{"compound": "Ti2Pt2S6TeSe", "space_group": "Cm", "method": "r2SCAN+D3(BJ)", "remark": "doubtful: the gap is so narrow that the bands may be inverted", "average electron effective mass [m_0]": 0.56}
{"compound": "ordered Mg₀.₂₅Cd₀.₂₅Zn₀.₅Te", "space_group": "I4̄2m", "method": "PBEsol", "average electron effective mass [m_0]": 0.10}
{"compound": "AlScYN₃", "space_group": "P3m1", "method": "rev-vdW-DF2", "average electron effective mass [m_0]": 0.29}
{"compound": "SnPAsO6", "space_group": "P312", "method": "SOGGA", "average electron effective mass [m_0]": 0.40}
{"compound": "KBC", "space_group": "P6₃/mmc", "method": "HSE06", "average electron effective mass [m_0]": 0.30}
{"compound": "ordered Cs₀.₅Rb₀.₅VN₂", "space_group": "F4̄3m", "method": "LDA", "average electron effective mass [m_0]": 0.21}
{"compound": "Cd2MgZn3Te6", "space_group": "P1", "method": "r2SCAN", "average electron effective mass [m_0]": 0.12}
{"compound": "TiCsO₆I", "space_group": "P312", "method": "HLE17", "remark": "doubtful", "average electron effective mass [m_0]": 1.10}
{"compound": "IrLiSSe", "space_group": "R3m", "method": "PBEsol", "average electron effective mass [m_0]": 0.29}
{"compound": "ZrRhBi", "space_group": "F-43m", "method": "mBJ", "average electron effective mass [m_0]": 1.64}
{"compound": "In3Al2P5", "space_group": "Imm2", "method": "r2SCAN", "remark": "doubtful", "average electron effective mass [m_0]": 0.36}
{"compound": "MoW₂S₅Te", "space_group": "Cm", "method": "MS1", "remark": "doubtful", "average electron effective mass [m_0]": 0.68}
{"compound": "Ta₂Mg₂O₇", "space_group": "C2/m", "method": "r2SCAN", "average electron effective mass [m_0]": 1.86}
{"compound": "ordered Na₀.₅Li₀.₅NbS₂", "space_group": "P3̄m1", "method": "LDA (VWN)", "average electron effective mass [m_0]": 0.56}
{"compound": "ordered Ga₀.₂₅Al₀.₇₅As₀.₇₅Sb₀.₂₅", "space_group": "Cm", "method": "PBEsol", "average electron effective mass [m_0]": 0.27}
{"compound": "KLiMgTe2", "space_group": "P3m1", "method": "HSE06", "average electron effective mass [m_0]": 0.22}
{"compound": "Al₂B₂As₃P", "space_group": "Pm", "method": "r2SCAN+D3(BJ)+SOC", "remark": "doubtful", "average electron effective mass [m_0]": 0.36}
{"compound": "WCd₃N₄", "space_group": "I4̄2m", "method": "PBEsol", "average electron effective mass [m_0]": 0.69}
{"compound": "LiAlSe2", "space_group": "P-3m1", "method": "r2SCAN", "average electron effective mass [m_0]": 0.37}
{"compound": "VLi₂NaO₄", "space_group": "I4̄2m", "method": "r2SCAN", "average electron effective mass [m_0]": 2.22}
{"compound": "ordered CsBaAs₀.₅Sb₀.₅", "space_group": "P4mm", "method": "PBEsol+D3", "average electron effective mass [m_0]": 0.25}
{"compound": "RhZrP", "space_group": "F4̄3m", "method": "MS0", "average electron effective mass [m_0]": 0.40}
{"compound": "ordered Hf₀.₅Ti₀.₅Se₀.₇₅S₁.₂₅", "space_group": "P1", "method": "r2SCAN+rVV10", "average electron effective mass [m_0]": 0.62}
{"compound": "TlCl₂Br", "space_group": "Cm", "method": "LDA", "average electron effective mass [m_0]": 0.45}